Calculated properties

interstitial O near the interface of HfO2 on Si(001), 0.9 Å into the amorphous HfO2 from interface 2, the lower (001) face of Si against HfO2, bonded to 1 Hf + 1 Si at charge 0, bonded to 1 Hf + 1 Si at charge -2 / HISS (remark: one site in one model; a metastable level in HSE06; its rebonding leaves an atom further out short of a bond; the same calculation in HSE06 missed its lab check) / ε(-1/-2) − E_VBM, Si 0.44 eV
H-adsorbed GaN(10-10) (θ = 8.1 H/nm², initially adsorbate-free surface), reaction 1/2 H2(g) → H(surface), 0.99 nm² cell / r²SCAN+rVV10 (remark: not checked against measurements) / ΔEr averaged over coverage from 0 to this value -0.98 eV / mean energy change of the reaction on going from 6.1 nm⁻² to this coverage -1.01 eV
ZB gallium arsenide, pair made of substitutional Te on the As site and an As-on-Ga antisite (TeAs–AsGa), in its lowest form at each charge / DD-r²SCAN / ΔV_rel (q = +1, EF = EV) 16.6 Å^3 / Ω_rel for q = +1 with EF at the conduction-band minimum 34.8 Å^3 / gradient of formation energy against tensile biaxial strain, (001) plane, charge +1, p-type limit (EF at VBM) -89 meV/% / dE_f/dε for uniaxial stress ∥ [110] (ε > 0 in tension, q = +1, EF = E_VBM, min. over orientations) -60 meV/% / formation energy change per unit tensile strain under [110] uniaxial stress, highest value over orientations, q = +1, EF at the valence band maximum -28 meV/%
monoclinic hafnium oxide, pair made of substitutional Zr on the Hf site and substitutional Ta on the Hf site (ZrHf–TaHf), charge +1 / r²SCAN (remark: such values missed their lab check) / initial-state O 1s core-level binding energy shift relative to the pristine crystal for an atom 0.9 Å from the defect center 0.52 eV / initial-state O 1s BE shift vs. pristine bulk (one atom at 2.2 Å from the defect center, lower-valued of 2 distinct environments there) 0.21 eV / initial-state ΔEB(O 1s) w.r.t. perfect crystal (one atom at r = 2.2 Å from defect center, higher-valued of 2 site types at this r) 0.63 eV / initial-state O 1s core-level binding energy shift relative to the pristine crystal for an atom 2.4 Å from the defect center 0.21 eV / initial-state O 1s core-level binding energy shift relative to the pristine crystal for an atom 2.7 Å from the defect center 0.20 eV / initial-state O 1s core-level binding energy shift relative to the pristine crystal for an atom 2.8 Å from the defect center 0.29 eV
bare Cu(111) surface, C atom (bonded to 3 C) of intact adsorbed (1,3-cyclohexadiene)(methylcyclopentadienyl)iridium, coverage 0.67 per nm² / r²SCAN+rVV10 (remark: partly dissociated, with a bond stretched by over 18%) / C-C bond length (min) 1.39 Å / upper end of the C–C bond-length range 1.49 Å / z − z(top heavy atom of the adsorbate-free surface) 2.6 Å
thermal atomic layer deposition of iridium on Ir(211) from alternating pulses of Ir(hfac)(CO)2 and H2O, doses: 10 Pa for 2 s then 100 Pa for 10 s, with 5 s purges, hfac: hexafluoroacetylacetonate / a mean-field microkinetic model on RPBE//rev-vdW-DF2 (worse than guessing on published processes) (remark: this model missed its lab check; every site acts as a step edge in the model; the precursor already loosens a ligand as it lands; the model has no sink for the precursor's carbon, so any that stays limits growth) / ALD window lower temperature limit, 50–400 °C scan 275 °C
rutile GeO2 (P42/mnm) doped with W on 2.08% of the Ge sites (7.5×10²⁰ cm⁻³), periodic array of neutral dopants, at the undoped r2SCAN lattice, site symmetry mmm, no spin-orbit coupling / TASK on r²SCAN geometries (remark: not checked against measurements; another form is close in energy, and other methods may prefer it) / W character of the CBM 0.3 % / CBM spin splitting (minority − majority) 0.017 eV
Pca2_1 HfO2 (001) slab in vacuum (6 cation layers), polar axis c, 1×2 cell, with 2 × (OH⁻ added on the positive face and H⁺ added on the negative face), doped with 1 Zr for Hf per 52 Å² cell, dopants in the outermost cation layer at the polarization's negative face / r²SCAN+rVV10 (remark: not checked against measurements) / average bond-vector change from doping in cation layer 1, counting from the positively polarized face 0.00 Å / average bond-vector change from doping in cation layer 2, counting from the positively polarized face 0.00 Å / average bond-vector change from doping in cation layer 3, counting from the positively polarized face 0.00 Å / average bond-vector change from doping in cation layer 4, counting from the positively polarized face 0.00 Å / average bond-vector change from doping in cation layer 5, counting from the positively polarized face 0.01 Å / average bond-vector change from doping in cation layer 6, counting from the positively polarized face 0.02 Å
ruthenium in P6_3/mmc, ordered alloy with Re substituting for 1 of 16 Ru atoms, neutral Ru15Re cell of symmetry P-6m2, in tension along [0001], other stresses relaxed / r²SCAN / transverse strain perpendicular to the loading direction and to [2-1-10] at 1% tensile strain -0.2 % / transverse strain perpendicular to the loading direction and to [2-1-10] at 2.5% tensile strain -0.5 % / transverse strain perpendicular to the loading direction and to [2-1-10] at 5% tensile strain -1.0 % / transverse strain perpendicular to the loading direction and to [2-1-10] at 7.5% tensile strain -1.3 % / transverse strain perpendicular to the loading direction and to [2-1-10] at 8.8% tensile strain -1.5 % / transverse strain perpendicular to the loading direction and to [2-1-10] at 10% tensile strain -1.6 %
amorphous Al2O3 on amorphous InGaZn4O7, Al atom (bonded to 5 O at 1.76 to 1.90 Å; 4.6 Å from the defect's centre; 3.3 Å into the amorphous Al2O3 from the other interface) at an O vacancy with added H (charge +3; 3.7 Å into the amorphous Al2O3 from the interface) in a stack / HSE06 (remark: one small model of the interface; includes a wider rearrangement of the stack; atoms move off their sites; the passivant doesn't stay bonded at the defect; a lower structure may be missing) / ground-state intrinsic atomic orbital charge q_IAO of Al 1.34 e
Ga2O3 in the amorphous phase, O atom (bonded to 3 Ga; 3.59 Å from the defect) at interstitial H (charge +1; as a hydroxyl; nearest metals Ga at 2.3 Å, Ga at 2.6 Å, Ga at 2.7 Å, Ga at 2.7 Å and Ga at 2.9 Å) / HSE06 on r²SCAN geometries (remark: such values missed their lab check; a learned potential made the glass) / electric quadrupole coupling constant C_Q of the O-17 nucleus 6.09 MHz
monoclinic zirconia in P2_1/c, pair made of substitutional Si on the Zr site and substitutional F on the O site (SiZr–FO), charge 0, spin 1/2, on the O site with 4 Zr at a mean 2.21 Å, about C1 symmetry, nucleus: O with 3 Zr at 2.07 to 2.15 Å, 2.85 Å from the atom with the most spin / DD-PBE0 on HSE06 geometries (remark: this charge is never the stable one) / isotropic ¹⁷O hyperfine constant A_iso -26.0 MHz / electron–nuclear dipolar coupling constant T for ¹⁷O (A∥ = A_iso + 2T) -2.64 MHz / ¹⁷O quadrupolar coupling constant CQ -0.96 MHz / spin-up minus spin-down electron count in the atom's Voronoi cell 0.034 electrons
orthorhombic titanium monosilicide in Pnma, isolated [100] nanowire with a diameter of 1.02 nm, made, 36 atoms per repeat, as Ti18Si18, 300 K, current along the wire / RPBE on rescaled r²SCAN geometries (remark: not checked against measurements; functionals differ widely on its moments) / conductance in the ballistic limit 1.60 G₀ / ballistic conductance per unit cross-sectional area 0.149 ×10¹⁵ S/m² / bulk-normalized ballistic conductance per area 0.614 / σ/σ_bulk (same constant τ) 0.202 / ratio of majority-spin to total ballistic conductance 47 %
C2H6 adsorbed on bare In0.5Ga0.5As(110), coverage 0.69 per nm², intact / r²SCAN+rVV10 (remark: the alloy is an ordered stand-in) / minimum nonbonded H(ads)···In(surf) distance 2.62 Å / largest change in carbon-hydrogen bond length on adsorption 0.009 Å / largest C-C bond length change, adsorbed minus free molecule -0.002 Å
Al2O3-on-Al0.25Ga0.75N heterostructure with (0001) substrate orientation, O atom (bonded to 3 Al at 1.71 to 1.83 Å; 4.4 Å from the defect's centre; 5.0 Å into the amorphous Al2O3 from the interface at the Ga face (0001) of Al0.25Ga0.75N) at an O vacancy (charge +2; 3.6 Å into the amorphous Al2O3 from the interface at the Ga face (0001) of Al0.25Ga0.75N) in a stack / r²SCAN ΔSCF on HSE06 geometries (remark: atoms' shifts narrowly missed their lab check; one small model of the interface; the glass has partly ordered; includes a wider rearrangement of the stack) / O 1s binding energy shift relative to the average inside the defect-free amorphous Al2O3 0.18 eV
amorphous oxide of Ga and Zn in the atomic ratio 1:2, Zn atom (bonded to 5 O; 2.16 Å from the defect) at an O vacancy holding two H (charge +2; as one H on metal and a hydroxyl; the missing O was bonded to 1 Ga and 3 Zn; nearest metals Zn at 1.7 Å, Zn at 2.0 Å, Zn at 2.9 Å, Ga at 3.0 Å and Zn at 3.1 Å) / HSE06 on r²SCAN geometries (remark: such values missed their lab check; a learned potential made the glass; includes a lasting rearrangement of the glass) / C_Q(⁶⁷Zn) 17.7 MHz
c-boron nitride, substitutional Ni on the B site (NiB), neutral, 3 unpaired electrons / PBEsol (partly with r²SCAN force constants) + T-matrix (remark: not checked against measurements; leaves out scattering by the defect's spin or reorientation; from a small supercell, whose images affect the defect strongly) / lowest resonant phonon-scattering frequency, sharp or broad, from the scattering phase shifts 7.1 THz
amorphous In-Ga-Zn oxide (In:Ga:Zn = 2:1:3), O atom (neighbours Zn at 1.90 Å (which has 4 O), Zn at 1.92 Å (5 O), In at 2.17 Å (6 O), Zn at 2.50 Å (5 O)), defect-free, quenched sample 1, 1 eV broadening, energy scale calibrated to ZnO's measured peak / r²SCAN with a full core hole (remark: such values missed their lab check; a learned potential made the glass) / O K-edge onset energy (σ = 0.25 Mb) 531.35 eV / absorption-weighted mean photon energy ⟨E⟩ at the O K edge from 528 to 548 eV 538.75 eV / oxygen K-edge absorption peak energy (1st of 4 peaks) 532.8 eV / energy position of oxygen K-edge XANES peak 2 of 4 534.7 eV / O K-edge absorption peak energy (3rd of 4 peaks) 538.4 eV / X-ray absorption peak energy Ep (O K edge, 4th of 4 peaks) 545.4 eV
Co/Si-terminated CoSi2(110) with adsorbed CH3C(CH)NCCHN / r²SCAN+rVV10//rev-vdW-DF2 (remark: the same calculation in rev-vdW-DF2 missed its lab check) / formation energy relative to CH4(g), NH3(g) and H2(g) 6.30 eV
amorphous oxide of In and Zn in the atomic ratio 5:1, In atom (bonded to 4 O; 3.92 Å from the defect) at an O vacancy holding one H (charge +1; as H on metal; the missing O was bonded to 4 In; nearest metals In at 2.0 Å, In at 2.3 Å, In at 2.5 Å, In at 2.9 Å and Zn at 3.4 Å) / LAK on r²SCAN geometries (remark: such values missed their lab check, which had only other elements; a learned potential made the glass) / ¹¹⁵In NMR quadrupolar coupling parameter C_Q 355 MHz
gaseous dmbd, name: 2,3-dimethyl-1,3-butadiene / binary-encounter-Bethe (BEB) theory on G0W0 levels//ωB97X-D3(BJ) (remark: not checked against measurements) / incident electron energy at maximum ionization cross section 72 eV
Mo(110), with half a layer of O in threefold hollows (2×1), one impact of a neutral 50 eV Ar atom, incident at 30° from the normal, on a line that passes 0.18 Å from Mo at the top and 1.82 Å from O 1.1 Å above the top, slab at 0 K, depths below the host's highest atom, negative above it / r²SCAN molecular dynamics (remark: one trajectory, not a mean) / depth of the impinging particle after 0.8 fs of simulation time -4.10 Å / depth of the impinging particle after 5 fs of simulation time -3.54 Å / depth of the impinging particle after 9.2 fs of simulation time -2.98 Å / depth of the impinging particle after 13.4 fs of simulation time -2.42 Å / depth of the impinging particle after 17.6 fs of simulation time -1.86 Å / depth of the impinging particle after 22.8 fs of simulation time -1.26 Å
bare Si(111), with adatoms and rest atoms (2×2), C atom (in C5H7O2; bonded to O and 2 C; one of 2 alike) of reacted acetylacetone (enol) (split into C5H7O2 (on Si) and H (on Si)), coverage 0.65 per nm² / PBEsol ΔSCF on r²SCAN+rVV10 geometries (remark: the real surface's full reconstruction is left out; other products may be lower; less sure, as electrons probably drifted into a level that the hole pulls down) / BE(C 1s) relative to E_vac of the surface prior to adsorption (single-line experimental calibration) 290.97 eV
gaseous Htfac, name: trifluoroacetylacetone (enol) / binary-encounter-Bethe (BEB) theory on G0W0 levels//ωB97X-D3(BJ) (remark: not checked against measurements) / total EI cross section (12 eV) 0.294 Å² / total EI cross section (15 eV) 0.971 Å² / total EI cross section (20 eV) 3.56 Å² / total EI cross section (30 eV) 8.71 Å² / total EI cross section (50 eV) 14.1 Å² / total EI cross section (70 eV) 16.0 Å²
hydroxylated rutile SnO2(110) with terminal OH groups at 4.7 per nm² and bridging OH groups at 4.7 per nm², C atom (in C2H6Al; bonded to 3 H and Al; one of 2 alike) of the adsorbed product of the step O-H* + AlMe3 → O-AlMe2* + CH4, coverage 0.78 per nm² / r²SCAN ΔSCF on r²SCAN+rVV10 geometries (remark: its lab check passed, but had no case like this; the product may have lower forms) / BE(C 1s) relative to E_vac of the surface prior to adsorption (single-line experimental calibration) 288.04 eV
amorphous oxide of In and Zn in the atomic ratio 1:5, O atom (bonded to 5 Zn; to 4 Zn without the defect; 3.37 Å from the defect) at interstitial H (charge -1; as a hydroxyl; nearest metals Zn at 2.0 Å, Zn at 2.3 Å, Zn at 2.5 Å, Zn at 2.5 Å and Zn at 2.8 Å) / r²SCAN (remark: such values missed their lab check; a learned potential made the glass; it may ionize in a larger cell; metals trap two of the electrons, and in HSE06 such forms are almost never as stable as charge +1) / electric quadrupole coupling constant C_Q of the O-17 nucleus -2.12 MHz / quadrupolar asymmetry 0.24
cleavage of the Si–O bond by HF in water for the Si(OH)3-OSi(OH)3 cluster model of SiO2, 6 further explicit waters, etchant at 1 mol/L, associative path / ωB97M-V/C-PCM//B3LYP-D4 (remark: this method missed its lab check) / ΔG‡(25 °C, largest rise from reactants or any earlier minimum) 55.5 kJ/mol / log10 of the reaction rate per bond in 1/s from the Eyring equation at 25 °C with 1 M etchant 3.1
interstitial C near the interface of nitrided SiO2 on 4H-SiC(11-20), 7.3 Å into the 4H-SiC from interface 2, bonded to 1 C + 2 Si at charge +2, bonded to 1 C + 3 Si at charge -2 / HSE06 (remark: one site in one model) / net spin moment of the cell at charge -2 0.00 μ_B / d_min of the C atom (bond to C, q = -2) 1.467 Å / IAO-based partial atomic charge on C at total charge -2 -0.98 e
SiH3(NiPr2) on pristine rutile-type TiO2(110), coverage 0.87 per nm², intact / RPBE-D3//r²SCAN+rVV10 (remark: not checked against measurements; depends on the slab's thickness; at best metastable, as a reacted form is lower in r2SCAN+rVV10) / energy of adsorption, negative when adsorption is favorable -1.02 eV
reaction Al(N(CH3)2)* + H* → Al* + HN(CH3)2* on Al/Cu-terminated θ-CuAl2(101) / optB88-vdW//rev-vdW-DF2 (remark: this method puts whole depositions too far uphill) / surface reaction energy ΔE, each adsorbate in its own cell 0.23 eV
combined attack of H3PO4(aq) and H3O⁺(aq) that cleaves the Si–N bond in silicon nitride modeled as the cluster SiF3-NHSiH3, 3 further explicit waters, etchant at 1 mol/L, its parts already together, associative path / ωB97M-V/SMD//B3LYP-D4 (remark: this method missed its lab check) / Gibbs free energy of the reactant complex relative to the separated reactants at 25 °C 34.1 kJ/mol / ΔG of the first intermediate (adduct) vs. separated reactants at 25 °C 22.5 kJ/mol / Gibbs free energy of the second transition state (H transfer) relative to the separated reactants at 25 °C 40.3 kJ/mol / ΔG of the second intermediate vs. separated reactants (adduct, 25 °C) -3.6 kJ/mol / Gibbs energy at 25 °C of the third activated complex (formation of the Si–O bond and transfer of hydrogen) taking the separated reactants as zero 4.9 kJ/mol / relative free energy ΔG of the adduct INT3 at 25 °C with the separated reactants as reference -32.1 kJ/mol
amorphous In-Ga-Zn oxide (In:Ga:Zn = 3:2:1), O atom (bonded to 1 In and 2 Ga; 2.56 Å from the defect) at an O vacancy (charge +2; the missing O was bonded to 1 In, 1 Ga and 2 Zn; nearest metals In at 2.2 Å, Zn at 2.3 Å, Ga at 2.5 Å, Zn at 2.6 Å and In at 3.6 Å) / r²SCAN (remark: not checked against measurements; a learned potential made the glass; includes a lasting rearrangement of the glass; without the cell's charged background, about 0.2 eV higher per unit of positive charge; with the core hole its sign may differ) / initial-state O 1s core-level binding energy shift relative to the O average in the defect-free film 0.55 eV / O 1s binding energy shift without final-state effects, relative to the same atom in the absence of the defect 0.49 eV